DFT results

We ran DFT-r2SCAN on hexagonal Ru [P63/mmc, hexagonal] (strained along the (11-20) plane normal, no lateral cell relaxation) (remark: past the first instability in r2SCAN) and found that its lowest phonon frequency at 12% tensile strain (small-supercell wavevectors, translational modes excluded, negative if imaginary) is -0.43 THz and its lowest phonon frequency at 15% tensile strain (small-supercell wavevectors, translational modes excluded, negative if imaginary) is -1.71 THz.

When hexagonal ZrB2 [P6/mmm, hexagonal] (AlB2 structure, sheared on the (11-20) plane in the [0001] direction, all other stresses zero) is calculated with DFT-r2SCAN (remark: past the first instability in r2SCAN), the lowest phonon frequency at 24.5% shear strain (small-supercell wavevectors, translational modes excluded, negative if imaginary) is -1.73 THz.

When Ir [Fm-3m] (in compression along [111], other stresses relaxed) is calculated with DFT-r2SCAN (remark: past the first instability in r2SCAN), the frequency of the softest non-translational phonon mode in a small supercell under 10% compressive strain (negative values denote imaginary modes) is -1.26 THz, the frequency of the softest non-translational phonon mode in a small supercell under 12% compressive strain (negative values denote imaginary modes) is -3.40 THz and the frequency of the softest non-translational phonon mode in a small supercell under 14% compressive strain (negative values denote imaginary modes) is -4.51 THz.

When Si [Fd-3m] (in tension along [110], other stresses relaxed) is calculated with DFT-r2SCAN, the lowest phonon frequency at 20% tensile strain (small-supercell wavevectors, translational modes excluded, negative if imaginary) is 3.65 THz.

We ran DFT-r2SCAN on cubic PtAl2 [Fm-3m, cubic] (CaF2-type, under uniaxial tensile stress along [111]) (remark: past the first instability in r2SCAN) and found that its lowest phonon frequency at 17.5% tensile strain (small-supercell wavevectors, translational modes excluded, negative if imaginary) is -0.71 THz and its lowest phonon frequency at 27.5% tensile strain (small-supercell wavevectors, translational modes excluded, negative if imaginary) is -3.24 THz.

We ran DFT-r2SCAN on Rh [Fm-3m] (in biaxial tension in (110), equal strains in the plane, free along its normal) (remark: run without spin, though a magnetic state lies lower at the highest stress; past the first instability in r2SCAN) and found that its lowest normal-mode frequency of a small supercell at biaxial strain ε = 10% (centre-of-mass translations omitted, negative for an unstable mode) is -2.20 THz and its lowest normal-mode frequency of a small supercell at biaxial strain ε = 12% (centre-of-mass translations omitted, negative for an unstable mode) is -3.10 THz.

We ran DFT-r2SCAN on Au [Fm-3m] (in shear on (001) along [110], other stresses relaxed) and found that its lowest phonon frequency at 7% shear strain (small-supercell wavevectors, translational modes excluded, negative if imaginary) is 1.08 THz.

We ran DFT-r2SCAN on hexagonal WC [P-6m2, hexagonal] (WC structure, sheared on the (0001) plane in the [1-100] direction, all other stresses zero) and found that its lowest phonon frequency at 14% shear strain (small-supercell wavevectors, translational modes excluded, negative if imaginary) is 3.93 THz.

When hexagonal SiC [P63mc, hexagonal] (4H structure, (10-10) plane under equal biaxial tensile strain, unconstrained out of plane) is calculated with DFT-r2SCAN (remark: past the first instability in r2SCAN), the lowest normal-mode frequency of a small supercell at biaxial strain ε = 16% (centre-of-mass translations omitted, negative for an unstable mode) is 4.99 THz.

When cubic RuAl [Pm-3m, cubic] (under uniaxial tension along [110], all other stress components relaxed) is calculated with DFT-r2SCAN (remark: run without spin, though a magnetic state lies lower at the highest stress), the lowest phonon frequency at 15% tensile strain (small-supercell wavevectors, translational modes excluded, negative if imaginary) is 1.37 THz.

We ran DFT-r2SCAN on cubic NiAl [Pm-3m, cubic] (stretched along [111] with all other stress components relaxed to a constant 4 GPa hydrostatic pressure, stress and strain in excess of their hydrostatic values) and found that its lowest phonon frequency at 12.5% tensile strain (small-supercell wavevectors, translational modes excluded, negative if imaginary) is 0.94 THz.

We ran DFT-r2SCAN on hexagonal Si3N4 [P63/m, hexagonal] (β-Si3N4 prototype, compression ∥ [10-10], all other σij = 0) and found that its frequency of the softest non-translational phonon mode in a small supercell under 12% compressive strain (negative values denote imaginary modes) is 4.07 THz.

When cubic ZrN [Fm-3m, cubic] (pure shear stress on the (001) plane in the [110] direction) is calculated with DFT-r2SCAN, the lowest phonon frequency at 24.5% shear strain (small-supercell wavevectors, translational modes excluded, negative if imaginary) is 2.35 THz.

When cubic CoSi2 [Fm-3m, cubic] (CaF2-type, [100] compression, all other stresses relaxed to zero) is calculated with DFT-r2SCAN (remark: past the first instability in r2SCAN), the frequency of the softest non-translational phonon mode in a small supercell under 14% compressive strain (negative values denote imaginary modes) is 1.09 THz, the frequency of the softest non-translational phonon mode in a small supercell under 16% compressive strain (negative values denote imaginary modes) is -1.45 THz, the frequency of the softest non-translational phonon mode in a small supercell under 18% compressive strain (negative values denote imaginary modes) is -3.87 THz, the frequency of the softest non-translational phonon mode in a small supercell under 20% compressive strain (negative values denote imaginary modes) is -5.68 THz and the frequency of the softest non-translational phonon mode in a small supercell under 30% compressive strain (negative values denote imaginary modes) is -14.31 THz.

When cubic Al [Fm-3m, cubic] (stretched along [111] with all other stress components relaxed to a constant 8 GPa hydrostatic pressure, stress and strain in excess of their hydrostatic values) is calculated with DFT-r2SCAN (remark: past the first instability in r2SCAN), the lowest phonon frequency at 20% tensile strain (small-supercell wavevectors, translational modes excluded, negative if imaginary) is -1.84 THz and the lowest phonon frequency at 22.5% tensile strain (small-supercell wavevectors, translational modes excluded, negative if imaginary) is -2.58 THz.

We ran DFT-r2SCAN on cubic GaAs [F-43m, cubic] (strained along the (110) plane normal, no lateral cell relaxation) and found that its lowest phonon frequency at 21% tensile strain (small-supercell wavevectors, translational modes excluded, negative if imaginary) is 1.04 THz.